Calculated properties

cubic rubidium sulfide by HSE06@PBE → calculated smallest direct gap 3.421 eV